Simulation summary

DFT (LDA) predicts that indium-doped wurtzite AlN (16.7% of cation sites) ((0001) film, εxx = εyy = +1%, single SQS cell (Al40In8N48)) (remark: the same calculation in r2SCAN+rVV10 missed its lab check) has an electromechanical coupling kt² of 8.2 %.
DFT-HSE06 gives Mg-V co-doped wurtzite AlN with 8.33% Mg and 4.17% V on the cation sites (fully relaxed, single Al42Mg4V2N48 SQS) (remark: the same calculation in r2SCAN+rVV10 missed its lab check) an electromechanical coupling kt² of 7.4 %.
DFT-r2SCAN gives wurtzite ZnO with Ca on 8.33% of the cation sites ((0001) film at -2% biaxial strain, one quasi-random Zn44Ca4O48 cell) (remark: not checked against measurements) an electromechanical coupling kt² of 6.2 %.
DFT (LDA) predicts that indium-doped wurtzite Al0.83Sc0.17N (16.7% of cation sites) (fully relaxed, single Al32Sc8In8N48 SQS) (remark: the same calculation in r2SCAN+rVV10 missed its lab check) has an electromechanical coupling kt² of 10.5 %.
DFT-HSE06 predicts that Mg-Ti co-doped wurtzite Al0.75Sc0.25N with 8.33% Mg and 8.33% Ti on the cation sites (fully relaxed, single Al28Sc12Ti4Mg4N48 SQS) (remark: the same calculation in r2SCAN+rVV10 missed its lab check) has an electromechanical coupling kt² of 21.3 %.
DFT-PBEsol gives yttrium-doped wurtzite GaN (16.7% of cation sites) ((0001) film, εxx = εyy = -2%, single SQS cell (Ga40Y8N48)) (remark: not checked against measurements) an electromechanical coupling kt² of 2.2 %.
DFT-PBEsol gives wurtzite AlN with Hf on 6.25% of the cation sites and compensating vacancies on 2.08% of the cation sites (stress-free, one quasi-random Al44Hf3N48 cell) (remark: the same calculation in r2SCAN+rVV10 missed its lab check) an electromechanical coupling kt² of 10.2 %.
DFT-HSE06 predicts that Ca-Nb co-doped wurtzite GaN with 16.7% Ca and 8.33% Nb on the cation sites (fully relaxed, single Ga36Ca8Nb4N48 SQS) (remark: not checked against measurements) has an electromechanical coupling kt² of 3.1 %.